First-principles data

Task: estimate the scalar-relativistic Hartree-Fock result for an isolated pair of neutral Ru and Sn atoms (lowest electronic state found, relative to the separate atoms) (remark: not checked against measurements).
Answer: pair potential V(r) at r = 1.4 Å 49.60 eV, pair potential V(r) at r = 1.5 Å 33.20 eV, pair potential V(r) at r = 1.6 Å 21.95 eV, pair potential V(r) at r = 1.8 Å 9.192 eV, pair potential V(r) at r = 2 Å 3.551 eV and pair potential V(r) at r = 2.2 Å 1.077 eV